1. PtTe5 [C2/m]: r²SCAN+rVV10 formation energy -0.15 eV/atom
2. Sr2Ni3IrGe4 [P-4m2]: r2SCAN meta-GGA mean Bader atomic volume of strontium 16.9 Å³, mean Bader atomic volume of nickel 15.2 Å³, mean Bader atomic volume of iridium 22.7 Å³, mean Bader atomic volume of germanium 18.2 Å³